Simulation summary

When Nb on the Al site of an amorphous Al2O3 film stacked between Ru(0001) electrodes (2.1 Å from the electrode's outer plane at interface 1, at a site bonded to 3 O + 2 Ru, 10.5×10¹³ per cm²) is calculated with LAK (remark: one site in one model; only its sign was checked against measurements), the shift of the electron barrier (positive if the effective work function rises) is 0.02 eV.

We ran LAK on substitutional La at the Ti site in an amorphous HfO2 stack between TiN(001) electrodes with 5.2 extra O/nm² (1.2 Å from the electrode's outer plane at interface 1, at a site bonded to 5 N + 1 O, 8.6×10¹³ per cm²) (remark: one site in one model; includes a wider rearrangement of the stack; only its sign was checked against measurements) and found that its shift of the electron barrier (positive if the effective work function rises) is 0.14 eV.

We ran LAK on N interstitial in a TiN(001)/amorphous ZrO2/TiN(001) stack containing 5.2 additional O per nm² (0.9 Å from the electrode's outer plane at interface 1, 8.6×10¹³ per cm²) (remark: one site in one model; only its sign was checked against measurements) and found that its shift of the electron barrier (positive if the effective work function rises) is -0.05 eV.

When interstitial H in a stack of amorphous HfO2 and amorphous SiO2 between TiN(001) electrodes with 1.7 more O per nm² (4.0 Å from the electrode's outer plane at interface 1 (with the amorphous HfO2), in the amorphous HfO2, 8.6×10¹³ per cm²) is calculated with HSE06 hybrid DFT (remark: one site in one model; includes a wider rearrangement of the stack; another form of the defect shifts it differently; only its sign was checked against measurements), the shift of the electron barrier (positive if the effective work function rises) is -0.05 eV.